Pd3Au (Cmmm, No. 65) by PET-OMAD-S (machine-learned potential) → average volume per atom 15.1 Å³/atom
ScAg2GaS4 (C2, No. 5), C2 order by DFT-PBEsol → computed E_gap 1.46 eV
MnAu5 (Cmmm, No. 65) by DFT-PBEsol → average volume per atom 16.6 Å³/atom
ScMnCl5 (C2/c, No. 15), spins 90° spiral by DFT-r2SCAN → net spin moment 0.00 Bohr magnetons per atom
Ag2CeN2 (P-3m1, No. 164), +2.4% biaxial strain in the (0001) plane, other dimensions held by DFT-r2SCAN → electronic DOS in a window of about ±0.2 eV centered on the Fermi energy 0.098 states/eV per atom, strain energy Es 15.87 meV/atom, mean in-plane stress (negative in compression) 7.131 GPa
ordered MgSe0.8Te0.2 (I4/mmm, No. 139) by DFT-PBEsol (remark: doubtful) → mh* (harmonic average over directions) 0.340 m_e
MgAg2ZrSe4 (I-4, No. 82) by PET-OMat-S (machine-learned potential) → bulk modulus B 45 GPa
Ni3AgSn2Sb (Cm, No. 8), at 4 GPa by LAK → electronic DOS in a window of about ±0.2 eV centered on the Fermi energy 0.381 states/eV per atom
Ga2Al2N3Sb (R3m, No. 160) by PET-MAD-S 1.6 (machine-learned potential) → average volume per atom 14.8 Å³/atom
In2Al3N4P (I-4m2, No. 119) by PET-OMAD-S (machine-learned potential) → shear modulus (VRH average) 31.94 GPa, VRH-averaged elastic modulus E 89.21 GPa, C11 220.4 GPa, C12 92.69 GPa, C13 123.6 GPa, C33 173.3 GPa
InAl3As3P (Amm2) by DFT-HSE06 → computed E_gap 1.73 eV
CdY (Pm-3m, No. 221) by DFT-r2SCAN → bulk modulus B 62 GPa
C6H14N4O4Se2 (P-1, No. 2) by DFT-PBEsol (remark: doubtful: it includes the strain energy of another functional's geometry) → heat of formation -0.41 eV/atom
Au8In (I4/mmm), -2.25% uniaxial strain along [110] by LDA (VWN) → electronic DOS in a window of about ±0.2 eV centered on the Fermi energy 0.325 states/eV per atom
Ba2WAlO6 (Fm-3m, No. 225) by rSCAN → electronic DOS in a window of about ±0.2 eV centered on the Fermi energy 0.503 states/eV per atom
Rb4ZrTiSb4 (I222, No. 23) by mBEEF → average volume per atom 43.0 Å³/atom